formula & space group & functional & remark & highest optical phonon frequency at Γ [1/cm] \\
\hline
orthorhombic zirconium molybdenum titanium oxide (ZrMoTi2O8) & C222 & SevenNet-l3i5 (machine-learned potential) & without LO-TO splitting & 741 \\